First-principles data

ScLiRb$_2$Cl$_6$ [Fm$\bar{3}$m] by r²SCAN+rVV10 -> density 2.89 g/cm³, energy above competing phases -18 meV/atom, cohesive energy 3.96 eV/atom
ordered Cd$_{0.8}$Zn$_{0.2}$Te [I$\bar{4}$] by r²SCAN+rVV10 -> density 5.77 g/cm³, energy above competing phases 2 meV/atom, cohesive energy 2.47 eV/atom
sodium aluminum fluoride [P$\bar{3}$1m], NSP calculation by r²SCAN+rVV10 -> density 2.33 g/cm³, cohesive energy 4.61 eV/atom [experiment: Na3AlF6 (cryolite, monoclinic, P21/c): density 2.9 g/cm³]
Cu$_3$S$_2$ [Pn$\bar{3}$m] by r²SCAN -> density 5.41 g/cm³, energy above competing phases 74 meV/atom, cohesive energy 3.71 eV/atom, states at Fermi level 0.66 per eV per atom
IrY$_2$ [Pbcm] by r²SCAN -> density 7.95 g/cm³, energy above competing phases 44 meV/atom, cohesive energy 5.84 eV/atom, states at Fermi level 0.94 per eV per atom
copper(I) bromide [P4/nmm] by r²SCAN -> density 5.23 g/cm³, energy above competing phases 51 meV/atom, cohesive energy 2.94 eV/atom [experiment: CuBr (F-43m): density 5.05 g/cm³, cohesive energy 134.8 kcal/mol (298 K)]
NaPdIn2 [P4/mmm] by r²SCAN -> density 6.79 g/cm³, energy above competing phases 60 meV/atom, cohesive energy 2.87 eV/atom, states at Fermi level 0.36 per eV per atom
TlZnMoO$_5$H [Pnma] by r²SCAN -> density 6.02 g/cm³, energy above competing phases -9 meV/atom, cohesive energy 4.54 eV/atom
osmium monoboride [P6$_3$/mmc] by r²SCAN -> density 16.07 g/cm³, energy above competing phases 89 meV/atom, cohesive energy 7.33 eV/atom, states at Fermi level 0.20 per eV per atom
tungsten(VI) oxide [R3c] by r²SCAN+U -> density 7.15 g/cm³, energy above competing phases 9 meV/atom [experiment: WO3 (P21/c): density 7.16 g/cm³ (crystalline, approximate)]
NaHF2 [I4/mcm] by r²SCAN -> density 2.70 g/cm³, energy above competing phases 18 meV/atom, cohesive energy 3.66 eV/atom [experiment: NaHF2 (R-3m): density 2.14 g/cm³]
TlRbCl$_2$ [P4/mmm] by r²SCAN+rVV10 -> density 5.31 g/cm³, energy above competing phases 1 meV/atom, cohesive energy 3.20 eV/atom
Be$_3$Zr$_2$Si [P$\bar{6}$m2] by r²SCAN -> density 4.70 g/cm³, cohesive energy 5.07 eV/atom, states at Fermi level 0.371 per eV per atom
CuBa$_2$S$_2$Cl$_2$ [I4/mmm] by r²SCAN+rVV10 -> density 4.40 g/cm³, energy above competing phases 38 meV/atom, cohesive energy 4.53 eV/atom, states at Fermi level 0.16 per eV per atom
CdSc$_3$C [Pm$\bar{3}$m] by r²SCAN -> density 4.56 g/cm³, energy above competing phases -90 meV/atom, cohesive energy 4.72 eV/atom, states at Fermi level 0.62 per eV per atom
nitrogen pentoxide [C2/c] by r²SCAN+rVV10 -> density 2.13 g/cm³, energy above competing phases 17 meV/atom, cohesive energy 3.60 eV/atom [experiment: N2O5 (hexagonal, P63/mmc): density 2.05 g/cm³ (288 K)]
Sc4Zr4Pt7Cu [P4/mmm], no spin by r²SCAN -> density 11.37 g/cm³, cohesive energy 6.19 eV/atom, states at Fermi level 0.905 per eV per atom
MgSc$_3$ [Pm$\bar{3}$m] by r²SCAN -> density 2.70 g/cm³, energy above competing phases 58 meV/atom, cohesive energy 3.41 eV/atom, states at Fermi level 0.95 per eV per atom
BeCsBr$_3$ [P6$_3$/mmc] by r²SCAN+rVV10 -> density 3.90 g/cm³, energy above competing phases 36 meV/atom, cohesive energy 3.36 eV/atom
LuRb$_3$Ge$_3$O$_9$ [Pnma] by r²SCAN -> density 4.57 g/cm³, cohesive energy 4.94 eV/atom
PtAcH$_2$ [R$\bar{3}$m] by r²SCAN -> density 10.22 g/cm³, cohesive energy 4.28 eV/atom, states at Fermi level 0.332 per eV per atom
Cu$_6$Sb [P4/mmm] by PBEsol -> density 8.72 g/cm³, states at Fermi level 0.33 per eV per atom [experiment: Cu6Sb (horsfordite): density 8.8 g/cm³]
ThNa$_2$TeO$_6$ [R$\bar{3}$] by r²SCAN -> density 6.10 g/cm³, cohesive energy 5.05 eV/atom
Ta$_{15}$HfO$_{35}$ [Pm] by r²SCAN -> density 8.08 g/cm³, energy above competing phases 73 meV/atom, cohesive energy 7.37 eV/atom, states at Fermi level 0.08 per eV per atom
NaAuBi [P-6m2] by LDA -> density 10.22 g/cm³, states at Fermi level 0.18 per eV per atom
BaPtH6 [R-3m] by r²SCAN -> density 5.88 g/cm³, energy above competing phases -59 meV/atom, cohesive energy 3.27 eV/atom
Be$_5$Nb [P6/mmm] by PBE -> density 4.00 g/cm³, energy above competing phases 15 meV/atom, cohesive energy 4.47 eV/atom, states at Fermi level 0.35 per eV per atom
NH$_4$AgCl$_4$ [P$\bar{4}$] by r²SCAN+rVV10 -> density 2.45 g/cm³, cohesive energy 2.83 eV/atom
praseodymium aluminate [R$\bar{3}$c] by r²SCAN -> density 6.69 g/cm³, energy above competing phases -82 meV/atom
scandium diiodide [P$\bar{3}$m1] by PBEsol -> density 5.14 g/cm³, states at Fermi level 0.72 per eV per atom
BaCdSi [P63/mmc] by r²SCAN -> density 5.15 g/cm³, energy above competing phases -6 meV/atom, cohesive energy 3.03 eV/atom, states at Fermi level 0.12 per eV per atom
zinc-blende HgSe [F-43m] by r²SCAN+rVV10 -> density 8.00 g/cm³, energy above competing phases 24 meV/atom, states at Fermi level 0.01 per eV per atom [experiment: density 8.239 g/cm³ (tiemannite, X-ray)]